{"formula": "Al₄B₂O", "sg": "Cm", "xc": "SCAN", "remark": "doubtful: it includes the strain energy of another functional's geometry", "enthalpy of mixing ΔH_mix from the R3̄m end members B₆O and Al₆O [meV per atom]": 218.8}